Simulation summary

compound & symmetry & system & functional & volume [Å³ per atom] \\
\hline
CoNiAgSb$_4$ & C2/m & (010) in-plane biaxial strain of -0.5% & PET-OMat-S (machine-learned potential) & 20.9 \\